DFT results

GW (G0W0@r2SCAN) gives CsLiAuBi (space group No. 40) a calculated bandgap energy of 0.68 eV.